With r²SCAN+rVV10, we obtain for the band of the C-H stretch of CH3 bonded to N (mixed with the symmetric C-H stretch of CH3 bonded to N; the lower in wavenumber of 2 such; one mode per cell) at the reacting site after the step Zr-O-H* + Hf(NMe2)4 → Zr-O-Hf(NMe2)3* + HNMe2 (earlier: ZrCl4 binds at O-H and loses Cl as HCl, then H2O replaces the grafted group's Cl with OH, releasing HCl (three times)) on SiO<sub>2</sub>(101) (α-cristobalite, 4.9 single silanols/nm²) (1.6 nm² per periodic cell) (remark: such values missed their lab check in r2SCAN+rVV10; the product may have lower forms) a harmonic wavenumber of 2930 cm-1, an anharmonic wavenumber (Morse estimate) of 2800 cm-1 and a harmonic wavenumber with D in place of H of 2113 cm-1.